{"compound": "atomic H on PF₃-precovered Mo(110) (3.6 PF₃/nm²)", "system": "slab cell with a surface area of 1.12 nm²", "method": "optB88-vdW//rev-vdW-DF2", "remark": "the same calculation in rev-vdW-DF2 missed its lab check on clean surfaces", "H₂(g)-referenced formation energy [eV]": -0.64, "coverage-induced change in adsorption energy from the clean surface (positive if weaker) [eV]": 0.03}
{"compound": "COOH/Ru(0001) precovered with hfac at a density of 1.3 nm⁻²", "system": "1.59 nm² cell, hfac: hexafluoroacetylacetonate", "method": "RPBE//rev-vdW-DF2", "remark": "the same calculation in rev-vdW-DF2 missed its lab check on clean surfaces", "E_f [H₂O(g)/CH₄(g)/H₂(g) reference] [eV]": 1.97}
{"compound": "interstitial O atom near the interface of a SiO₂ layer on Si(111)", "system": "9.0 Å into the Si from interface 2, bonded to 2 Si at charge 0, Fermi level at the VBM of Si, against O2 molecules", "method": "HSE06", "remark": "one site in one model; not checked against measurements", "E^f (q = 0) [eV]": -2.64}
{"compound": "AlH(dmap) adsorbed on Al-terminated NiAl(100)", "system": "dmap: 1-dimethylamino-2-propoxide", "method": "optB88-vdW//rev-vdW-DF2", "remark": "the same calculation in rev-vdW-DF2 missed its lab check", "formation energy referenced to solid Al and gas-phase CH₄, H₂O, NH₃ and H₂ [eV]": 0.86}
{"compound": "SiH2I adsorbed on Si-terminated Mo3Si(110) precovered with 5.9 I per nm²", "system": "1.35 nm² cell", "method": "rev-vdW-DF2", "remark": "this method missed its lab check on clean surfaces", "E_f [SiH₄(g)/HI(g)/H₂(g) reference] [eV]": -0.37}
{"compound": "adsorbed AlH(acac) on the mixed Al/Ru-terminated RuAl(110) surface", "system": "acac: acetylacetonate", "method": "RPBE//rev-vdW-DF2", "remark": "the same calculation in rev-vdW-DF2 missed its lab check", "E_f (vs. Al(s), CH₄(g), H₂O(g), H₂(g)) [eV]": 3.02}
{"compound": "substitutional C on the Si site near the SiO₂/4H-SiC(11̄00) interface", "system": "2.7 Å into the amorphous SiO2 from interface 1, at a site bonded to 4 O, Fermi level at the VBM of 4H-SiC, against graphite and Si", "method": "HISS", "remark": "one site in one model; not checked against measurements", "E^f (q = 0) [eV]": 7.42, "E^f (q = -2) [eV]": 15.10}
{"compound": "interstitial H atom near the interface of a Si₃N₄ layer on Si(001)", "system": "0.4 Å into a-Si₃N₄ from interface 1, 1 N neighbours at q = +1, 1 Si neighbours at q = -1, EF = E_VBM(Si), vs. H₂ molecules", "method": "HSE06", "remark": "one site in one model; its rebonding leaves an atom further out short of a bond; not checked against measurements", "E^f (q = 0) [eV]": 1.34}